{"compound": "GeSb₂Se₄", "system": "neutral antisite germanium on the selenium sublattice (Ge_Se) (site 4 of 4) in a sheet, periodic cell with 28 atoms", "method": "vdW-DF2", "remark": "doubtful", "vacuum work function [eV]": 5.2}
{"compound": "Cs2Na2SiO4", "space_group": "P-1", "method": "MACE-MPA-0 (machine-learned potential)", "V/N [Å³/atom]": 19}
{"compound": "Sb₂Se₃", "system": "two-dimensional crystal", "method": "DFT-r2SCAN", "electron affinity χ [eV]": 4.2}
{"compound": "face-centered cubic Co", "system": "substitutional nickel atom (Ni_Co), 12.5% Ni-doped", "method": "revPBE", "average DOS within approximately ±0.4 eV of the Fermi level [states/eV per atom]": 1.060, "electron spin polarization in an energy window around E_F [%]": -72.85, "total spin moment per cell [μ_B]": 12.5, "maximum atom-resolved spin moment [μ_B]": 1.712}